At the DFT (r2SCAN) level, an O atom (bonded to 1 In and 2 Ga; to 3 Ga without the defect; 3.52 Å from the defect) at an O vacancy holding two H (charge +2; as one H on metal and a hydroxyl; the missing O was bonded to 3 Ga; nearest metals Ga at 1.8 Å, Ga at 2.1 Å, Ga at 2.1 Å, Ga at 3.1 Å and Ga at 3.6 Å) in amorphous In-Ga oxide (In:Ga = 1:5) (remark: such values missed their lab check; a learned potential made the glass) shows a quadrupole coupling C_Q of ¹⁷O of -4.46 MHz and a field-gradient asymmetry η of 0.86. According to HSE06 on r²SCAN geometries, an O atom (bonded to 3 In and 1 Zn; 3.22 Å from the defect) at an O vacancy (charge +2; the missing O was bonded to 3 In; nearest metals In at 2.4 Å, In at 2.5 Å, Zn at 2.8 Å, In at 3.2 Å and In at 3.4 Å) in amorphous In-Zn-O with In:Zn = 2:1 (remark: such values missed their lab check; a learned potential made the glass) has a quadrupole coupling C_Q of ¹⁷O of -1.17 MHz. At the DFT (r2SCAN) level, an O atom (neighbours In at 2.05 Å (which has 6 O), In at 2.10 Å (5 O), In at 2.10 Å (5 O); 2.07 Å from the defect) at an O vacancy (charge +2; the missing O was bonded to 3 In; nearest metals In at 1.8 Å, In at 2.4 Å, In at 2.5 Å, In at 3.2 Å and In at 3.3 Å) in non-crystalline In–Ga–Zn oxide with [In]:[Ga]:[Zn] = 10:1:1 (remark: such values missed their lab check; a learned potential made the glass; the sign means little, as η is near 1) shows a quadrupole coupling C_Q of ¹⁷O of 4.10 MHz and a field-gradient asymmetry η of 0.82. At the r²SCAN with semicore states level, an O atom (bonded to 4 In at 2.14 to 2.26 Å) in amorphous In-Zn-O with In:Zn = 5:1 (quenched structure 5, no defects) (remark: such values missed their lab check; a learned potential made the glass; the sign means little, as η is near 1) shows a quadrupole coupling C_Q of ¹⁷O of -1.85 MHz. At the DFT (r2SCAN) level, an O atom (bonded to 1 In and 2 Ga; 3.16 Å from the defect) at an O vacancy with one H 2.6 Å away (charge -1; as H on metal; the missing O was bonded to 3 In; the metals nearest to the vacant site are In at 1.6 Å, In at 2.2 Å, In at 2.5 Å, In at 2.8 Å and Ga at 3.0 Å) in amorphous In-Ga-O with In:Ga = 3:1 (remark: such values missed their lab check; a learned potential made the glass; it may ionize in a larger cell; metals trap two of the electrons, and in HSE06 such forms are almost never as stable as charge +1) shows a quadrupole coupling C_Q of ¹⁷O of 6.03 MHz and a field-gradient asymmetry η of 0.53. According to r²SCAN with semicore states, an O atom (bonded to 1 In, 2 Ga and 1 Zn at 1.85 to 2.22 Å) in non-crystalline In–Ga–Zn oxide with [In]:[Ga]:[Zn] = 1:4:1 (quenched structure 5, no defects) (remark: such values missed their lab check; a learned potential made the glass) has a quadrupole coupling C_Q of ¹⁷O of 3.35 MHz. According to HSE06 on r²SCAN geometries, an O atom (bonded to 4 Zn; 3.25 Å from the defect) at an O vacancy holding one H (charge -1; as H on metal; the missing O was bonded to 4 Zn; nearest metals Zn at 1.9 Å, Zn at 2.0 Å, Zn at 2.1 Å, Zn at 2.2 Å and Zn at 3.4 Å) in amorphous Ga-Zn-O with Ga:Zn = 1:5 (remark: such values missed their lab check; a learned potential made the glass; it may ionize in a larger cell; metals trap two of the electrons, and in HSE06 such forms are almost never as stable as charge +1) has a quadrupole coupling C_Q of ¹⁷O of -1.17 MHz. At the DFT (r2SCAN) level, an O atom (bonded to 2 Ga and 1 Zn; 2.42 Å from the defect) (the lower in coupling of 2 such) at interstitial H (charge -1; as a hydroxyl; nearest metals Ga at 2.5 Å, Zn at 2.6 Å, Ga at 2.7 Å, Zn at 2.8 Å and Ga at 3.0 Å) in amorphous Ga-Zn-O with Ga:Zn = 5:1 (remark: such values missed their lab check; a learned potential made the glass; metals trap two of the electrons) shows a quadrupole coupling C_Q of ¹⁷O of 4.56 MHz and a field-gradient asymmetry η of 0.82. According to HSE06 on r²SCAN geometries, an O atom (bonded to 4 Zn; 3.83 Å from the defect) at interstitial H (charge +1; as a hydroxyl; nearest metals Ga at 2.4 Å, Zn at 2.4 Å, Zn at 2.5 Å, Zn at 2.9 Å and Zn at 3.0 Å) in amorphous Ga-Zn-O with Ga:Zn = 1:2 (remark: such values missed their lab check; a learned potential made the glass; includes a lasting rearrangement of the glass) has a quadrupole coupling C_Q of ¹⁷O of 1.72 MHz. At the DFT (r2SCAN) level, an O atom (bonded to 4 In; 3.53 Å from the defect) at an O vacancy (charge 0; the missing O was bonded to 2 In and 1 Ga; nearest metals In at 1.7 Å, In at 1.9 Å, Ga at 2.6 Å, Ga at 3.1 Å and Ga at 3.4 Å) in amorphous In-Ga-Zn oxide (In:Ga:Zn = 3:2:1) (remark: such values missed their lab check; a learned potential made the glass) shows a quadrupole coupling C_Q of ¹⁷O of 1.80 MHz and a field-gradient asymmetry η of 0.62. According to HSE06 on r²SCAN geometries, an O atom (bonded to 1 In and 2 Ga; 2.62 Å from the defect) at an O vacancy holding two H (charge 0; as two H on metals; the missing O was bonded to 1 In and 2 Ga; nearest metals Ga at 2.0 Å, Ga at 2.1 Å, In at 2.4 Å, In at 2.9 Å and Ga at 3.6 Å) in amorphous In-Ga-O with In:Ga = 2:1 (remark: such values missed their lab check; a learned potential made the glass) has a quadrupole coupling C_Q of ¹⁷O of 6.22 MHz. At the HSE06 on r²SCAN geometries level, an O atom (bonded to 2 Ga and 1 Zn; 3.08 Å from the defect) at interstitial H (charge -1; as a hydroxyl; nearest metals Zn at 2.3 Å, Zn at 2.4 Å, Ga at 2.7 Å, Zn at 2.9 Å and Ga at 3.0 Å) in non-crystalline In–Ga–Zn oxide with [In]:[Ga]:[Zn] = 2:1:3 (remark: such values missed their lab check; a learned potential made the glass; it may ionize in a larger cell; metals trap two of the electrons, and in HSE06 such forms are almost never as stable as charge +1) shows a quadrupole coupling C_Q of ¹⁷O of 5.63 MHz. According to HSE06 on r²SCAN geometries, an O atom (bonded to 3 Ga; 3.93 Å from the defect) at interstitial H (charge -1; as a hydroxyl; nearest metals Ga at 2.3 Å, Ga at 2.3 Å, Ga at 2.4 Å, Ga at 2.5 Å and Ga at 2.9 Å) in amorphous form of Ga<sub>2</sub>O<sub>3</sub> (remark: such values missed their lab check; a learned potential made the glass; metals trap two of the electrons; includes a lasting rearrangement of the glass) has a quadrupole coupling C_Q of ¹⁷O of 5.83 MHz. At the HSE06 on r²SCAN geometries level, an O atom (bonded to 3 In; 2.76 Å from the defect) at an O vacancy (charge +2; the missing O was bonded to 4 In; nearest metals In at 2.2 Å, In at 2.4 Å, In at 2.5 Å, In at 2.7 Å and In at 3.6 Å) in amorphous In-Ga-Zn oxide (In:Ga:Zn = 4:1:1) (remark: such values missed their lab check; a learned potential made the glass) shows a quadrupole coupling C_Q of ¹⁷O of 4.23 MHz. At the LAK on r²SCAN geometries level, an O atom (bonded to 4 In; 2.53 Å from the defect) at interstitial H (charge -1; as H on metal; nearest metals In at 1.9 Å, In at 2.0 Å, In at 2.6 Å, In at 3.2 Å and In at 3.5 Å) in amorphous In-Zn-O with In:Zn = 1:1 (remark: such values missed their lab check; a learned potential made the glass; usually not the lowest form at this charge; the sign means little, as η is near 1) shows a quadrupole coupling C_Q of ¹⁷O of -2.05 MHz. According to HSE06 on r²SCAN geometries, an O atom (bonded to 2 In and 2 Zn; 1.56 Å from the defect) at an O vacancy (charge +2; the missing O was bonded to 2 In and 2 Zn; nearest metals Zn at 2.1 Å, Zn at 2.3 Å, In at 2.4 Å, In at 2.4 Å and Zn at 2.8 Å) in amorphous In-Zn-O with In:Zn = 1:2 (remark: such values missed their lab check; a learned potential made the glass; includes a lasting rearrangement of the glass) has a quadrupole coupling C_Q of ¹⁷O of 1.71 MHz. According to LAK on r²SCAN geometries, an O atom (bonded to 2 Ga and 2 Zn; 3.28 Å from the defect) at interstitial H (charge +1; as a hydroxyl; nearest metals Ga at 2.4 Å, Zn at 2.5 Å, Ga at 2.5 Å, Ga at 2.6 Å and Zn at 3.3 Å) in amorphous Ga-Zn oxide (Ga:Zn = 2:1) (remark: such values missed their lab check; a learned potential made the glass) has a quadrupole coupling C_Q of ¹⁷O of -3.73 MHz. According to DFT (r2SCAN), an O atom (bonded to 3 Ga and 1 Zn; to 2 Ga and 1 Zn without the defect; 2.38 Å from the defect) at interstitial H (charge -1; as H on metal; nearest metals Ga at 1.6 Å, Zn at 2.1 Å, In at 2.8 Å, Zn at 3.0 Å and Zn at 3.2 Å) in amorphous In-Ga-Zn oxide (In:Ga:Zn = 1:2:1) (remark: such values missed their lab check; a learned potential made the glass; usually not the lowest form at this charge) has a quadrupole coupling C_Q of ¹⁷O of 2.25 MHz and a field-gradient asymmetry η of 0.86. At the DFT (r2SCAN) level, an O atom (bonded to 4 In; 2.36 Å from the defect) at an O vacancy with one H 2.9 Å away (charge -1; as H on metal; the missing O was bonded to 2 In, 1 Ga and 1 Zn; the metals nearest to the vacant site are In at 1.4 Å, Ga at 1.7 Å, In at 2.5 Å, Zn at 2.5 Å and In at 3.6 Å) in amorphous In-Ga-Zn oxide (In:Ga:Zn = 3:1:1) (remark: such values missed their lab check; a learned potential made the glass; metals trap two of the electrons, and in HSE06 such forms are almost never as stable as charge +1) shows a quadrupole coupling C_Q of ¹⁷O of 2.21 MHz and a field-gradient asymmetry η of 0.80. According to r²SCAN with semicore states, an O atom (bonded to 2 Ga and 1 Zn at 1.84 to 2.13 Å) in a-InGaZnO<sub>4</sub> obtained at a quenching rate of 3 K ps⁻¹ (quenched structure 6, no defects) (remark: such values missed their lab check; a learned potential made the glass; the sign means little, as η is near 1) has a quadrupole coupling C_Q of ¹⁷O of -5.34 MHz. At the DFT (r2SCAN) level, an O atom (bonded to 2 Ga and 1 Zn; to 2 Ga and 2 Zn without the defect; 3.24 Å from the defect) at an O vacancy (charge 0; the missing O was bonded to 1 Ga and 3 Zn; nearest metals Zn at 1.7 Å, Zn at 1.7 Å, Zn at 1.9 Å, Ga at 2.1 Å and Ga at 3.3 Å) in non-crystalline In–Ga–Zn oxide with [In]:[Ga]:[Zn] = 1:3:6 (remark: such values missed their lab check; a learned potential made the glass) shows a quadrupole coupling C_Q of ¹⁷O of 3.95 MHz and a field-gradient asymmetry η of 0.42. At the LAK on r²SCAN geometries level, an O atom (bonded to 3 Ga at 1.83 to 2.25 Å) in amorphous In-Ga-O with In:Ga = 1:2 (quenched structure 3, no defects) (remark: such values missed their lab check; a learned potential made the glass) shows a quadrupole coupling C_Q of ¹⁷O of 4.67 MHz. According to LAK on r²SCAN geometries, an O atom (bonded to 1 In, 1 Ga and 1 Zn at 1.87 to 2.13 Å) in non-crystalline In–Ga–Zn oxide with [In]:[Ga]:[Zn] = 1:3:2 (quenched structure 8, no defects) (remark: such values missed their lab check; a learned potential made the glass) has a quadrupole coupling C_Q of ¹⁷O of 3.88 MHz. At the DFT (r2SCAN) level, an O atom (bonded to 2 In and 2 Zn; 3.37 Å from the defect) at an O vacancy holding two H (charge 0; as one H on metal and a hydroxyl; the missing O was bonded to 2 In and 1 Ga; nearest metals Ga at 1.9 Å, In at 2.3 Å, In at 2.5 Å, Zn at 3.2 Å and Zn at 3.8 Å) in non-crystalline In–Ga–Zn oxide with [In]:[Ga]:[Zn] = 5:1:6 (remark: such values missed their lab check; a learned potential made the glass; it may ionize in a larger cell) shows a quadrupole coupling C_Q of ¹⁷O of 4.57 MHz and a field-gradient asymmetry η of 0.67. According to LAK on r²SCAN geometries, an O atom (bonded to 4 Zn at 1.92 to 2.03 Å) (the lower in coupling of 2 such) in amorphous In-Zn-O with In:Zn = 1:5 (quenched structure 3, no defects) (remark: such values missed their lab check; a learned potential made the glass; the sign means little, as η is near 1) has a quadrupole coupling C_Q of ¹⁷O of 1.63 MHz.